Computed values

crystal & space group & case & method & remark & result \\
\hline
β-gallium(III) oxide & - & Se substituting for O (SeO), 3-fold Ga-coordinated O site, mean distance 1.91 Å, total magnetic moment 1 μB for q = +1 and 0 μB for q = 0 & DD-r2SCAN & one charge is never the lowest (negative U); such values missed their lab check & vertical emission energy for recombination of a conduction band electron with the defect in charge state +1 2.34 eV; vertical absorption energy for exciting an electron from the defect at charge 0 to the conduction band 4.45 eV \\
theta-Al2O3 & C2/m & interstitial H, net spin 1 μB at charge 0 and 0 μB at charge -1 & HSE06 & one charge is never the lowest (negative U); such energies were too low in their lab check & vertical emission energy for recombination of a conduction band electron with the defect in charge state 0 0.53 eV; vertical absorption energy for exciting an electron from the defect at charge -1 to the conduction band 5.43 eV; vertical photoluminescence energy for hole capture at charge -1 1.15 eV; optical ionization energy (vertical) for hole detrapping from charge 0 6.05 eV \\
IGZO (InGaZnO$_4$) & P2/m & H-vacancy pair (H$_\text{i}$–Va$_\text{In}$), ordered cation arrangement, at the In site with 6 O nearest neighbours, mean distance 2.19 Å, net magnetization 1 μB in charge state -1 and 0 μB in charge state -2 & DD-r2SCAN & such values missed their lab check & vertical emission energy for recombination of a conduction band electron with the defect in charge state -1 0.84 eV; vertical absorption energy for exciting an electron from the defect at charge -2 to the conduction band 3.30 eV; vertical photoluminescence energy for hole capture at charge -2 0.78 eV; optical ionization energy (vertical) for hole detrapping from charge -1 3.24 eV \\
monoclinic hafnia & - & La-C pair (LaHf–CO), 3-fold Hf-coordinated O site, mean distance 2.08 Å, total magnetic moment 0 μB for q = +3 and 1 μB for q = +2 & DD-r2SCAN & it has rearranged away from the named sites; such values missed their lab check & vertical emission energy for recombination of a conduction band electron with the defect in charge state +3 1.80 eV; vertical absorption energy for exciting an electron from the defect at charge +2 to the conduction band 4.77 eV \\